Computed values

Compound & Space group & Case & measured & Method & Remark & Result \\
\hline
MnFe$_{3}$ & No. 12 & - & - & r²SCAN & - & density of states within about 0.2 eV of the Fermi energy 1.653 states/eV per atom; mean Fermi speed 2.835 10⁵ m/s \\
Ru3Pd2Ge2Si3 & Cmmm & - & - & r2SCAN+D3(BJ) & - & density of states within about 0.2 eV of the Fermi energy 0.276 states/eV per atom \\
TaMo & No. 65 & applied [100]–[010] shear of +1.2% & - & PBE & - & density of states within about 0.2 eV of the Fermi energy 0.725 states/eV per atom; mean Fermi speed 6.457 10⁵ m/s; E(ε) − E(0) 0.371 meV atom⁻¹; shear component of the stress tensor 0.586 GPa \\
WReS$_{4}$ & - & 2D sheet & - & LDA & - & density of states within about 0.2 eV of the Fermi energy 0.463 states/eV per atom \\
MoSi$_{4}$C$_{5}$ & No. 156 & - & - & GFN1-xTB (tight binding) & - & density of states within about 0.2 eV of the Fermi energy 0.311 states/eV per atom; Voigt–Reuss–Hill shear modulus 85.46 GPa; polycrystalline Young's modulus (Hill) 219.8 GPa; elastic stiffness constant C$_{11}$ 332.4 GPa; elastic stiffness constant C$_{12}$ 115.8 GPa; elastic stiffness constant C$_{13}$ 78.36 GPa \\
TiAl$_{3}$O$_{6}$ & No. 146 & in the YAl$_{3}$O$_{6}$ lattice & - & PBEsol & - & density of states within about 0.2 eV of the Fermi energy 0.519 states/eV per atom; spin polarisation near the Fermi level 100 %; maximum local spin moment 0.866 μ_B \\
TiTa3NbC5 & Imm2 & +0.75% uniaxial strain along [001] & - & WC & - & density of states within about 0.2 eV of the Fermi energy 0.313 states/eV per atom \\
PdCo2RuGe2 & P-6m2 & - & - & PBEsol & - & density of states within about 0.2 eV of the Fermi energy 1.314 states/eV per atom; spin polarisation near the Fermi level -49.08 %; maximum local spin moment 1.094 μ_B \\
TiNbFe$_{4}$ & No. 216 & in the ZrNbFe$_{4}$ lattice & - & PBE & doubtful & density of states within about 0.2 eV of the Fermi energy 1.203 states/eV per atom; spin polarisation near the Fermi level -25.42 %; maximum local spin moment 1.820 μ_B \\
AgIn & P-6m2 & - & - & r²SCAN & - & density of states within about 0.2 eV of the Fermi energy 0.276 states/eV per atom; mean Fermi speed 11.77 10⁵ m/s \\
HfVSe$_{2}$Te$_{2}$ & - & 2D sheet & - & PBE & - & density of states within about 0.2 eV of the Fermi energy 0.510 states/eV per atom; spin polarisation near the Fermi level 69.61 %; maximum local spin moment 1.416 μ_B \\
CsCl-type FeRh & - & - & ordered moment = 3.2 μB (CsCl type, for Fe, ferromagnetic phase, above transition, neutron diffraction) & LDA & - & density of states within about 0.2 eV of the Fermi energy 0.950 states/eV per atom; mean Fermi speed 3.138 10⁵ m/s; spin polarisation near the Fermi level -77.37 %; maximum local spin moment 3.176 μ_B \\
TiTaVSi$_{6}$ & No. 3 & under uniaxial strain of +3% in the [010] direction, other dimensions fixed & - & vdW-DF-cx & - & density of states within about 0.2 eV of the Fermi energy 0.322 states/eV per atom \\
WNbS4 & P-6m2 & +0.5% biaxial strain in the (0001) plane & - & PBE & - & density of states within about 0.2 eV of the Fermi energy 0.420 states/eV per atom \\
HfZrTiN$_{3}$ & No. 44 & ε_[100] = +1.5%, uniaxial & - & LDA & - & density of states within about 0.2 eV of the Fermi energy 0.373 states/eV per atom \\
LaFe2AsN & Cmcm & +1% biaxial strain in the (100) plane & - & PBEsol & - & density of states within about 0.2 eV of the Fermi energy 0.610 states/eV per atom; E(ε) − E(0) 2.541 meV atom⁻¹; average of the two in-plane principal stresses (tension taken as positive) 2.853 GPa \\
Co$_{4}$Ag & No. 5 & applied [100]–[010] shear of +6.75% & - & PBEsol & - & density of states within about 0.2 eV of the Fermi energy 1.003 states/eV per atom; spin polarisation near the Fermi level -68.11 %; maximum local spin moment 1.680 μ_B; E(ε) − E(0) 10.72 meV atom⁻¹; shear component of the stress tensor 4.164 GPa \\
HfZrB2 & P4/mmm & - & - & LAK & - & density of states within about 0.2 eV of the Fermi energy 0.542 states/eV per atom; mean Fermi speed 6.898 10⁵ m/s \\
gamma′-AlPt$_{3}$ & - & - & - & r²SCAN & - & density of states within about 0.2 eV of the Fermi energy 0.652 states/eV per atom; mean Fermi speed 3.988 10⁵ m/s \\
VCo$_{2}$Si$_{6}$ & No. 164 & - & - & LDA & - & density of states within about 0.2 eV of the Fermi energy 0.392 states/eV per atom \\
ZrVW & Imma & -1.5% biaxial strain in the (001) plane & - & PBE & - & density of states within about 0.2 eV of the Fermi energy 1.152 states/eV per atom; E(ε) − E(0) 5.366 meV atom⁻¹; average of the two in-plane principal stresses (tension taken as positive) -3.380 GPa \\
CoTa$_{2}$ & No. 225 & in the CoCu$_{2}$ lattice & - & RPBE & - & density of states within about 0.2 eV of the Fermi energy 1.337 states/eV per atom; mean Fermi speed 3.435 10⁵ m/s; spin polarisation near the Fermi level -0.93 %; maximum local spin moment 0.090 μ_B \\
TaNbW$_{2}$C$_{4}$ & No. 10 & (100) plane strained biaxially by +1% & - & r²SCAN & - & density of states within about 0.2 eV of the Fermi energy 0.404 states/eV per atom; E(ε) − E(0) 3.927 meV atom⁻¹; average of the two in-plane principal stresses (tension taken as positive) 5.861 GPa \\
Cu$_{2}$NI & No. 5 & - & - & revPBE+D3(BJ) & - & density of states within about 0.2 eV of the Fermi energy 0.684 states/eV per atom; mean Fermi speed 3.290 10⁵ m/s \\
IrRuCl$_{6}$ & - & 2D sheet & - & PW91 & - & density of states within about 0.2 eV of the Fermi energy 0.863 states/eV per atom; spin polarisation near the Fermi level -93.14 %; maximum local spin moment 0.682 μ_B \\
CdGePAs & No. 160 & - & - & PBE & - & density of states within about 0.2 eV of the Fermi energy 0.360 states/eV per atom; mean Fermi speed 3.729 10⁵ m/s \\
ZrTi2VSi4 & Pmm2 & at 8 GPa & - & PBE & - & density of states within about 0.2 eV of the Fermi energy 0.555 states/eV per atom \\
HfZr$_{2}$TiN$_{4}$ & No. 12 & ε_[001] = -1%, uniaxial & - & r²SCAN & - & density of states within about 0.2 eV of the Fermi energy 0.361 states/eV per atom; E(ε) − E(0) 1.291 meV atom⁻¹; uniaxial stress (+ tensile, − compressive) -3.531 GPa \\
Pt3Au & Pm-3m & - & - & r²SCAN & - & density of states within about 0.2 eV of the Fermi energy 0.982 states/eV per atom \\
PdAuAgBi & No. 166 & external pressure of 5 GPa & - & PBE & - & density of states within about 0.2 eV of the Fermi energy 0.297 states/eV per atom \\
ZnSiN$_{2}$ & No. 187 & - & - & RPBE+D3 & - & density of states within about 0.2 eV of the Fermi energy 0.273 states/eV per atom; mean Fermi speed 5.078 10⁵ m/s \\
In$_{2}$ZnSnO$_{4}$ & No. 164 & - & - & PBEsol & doubtful & density of states within about 0.2 eV of the Fermi energy 0.290 states/eV per atom \\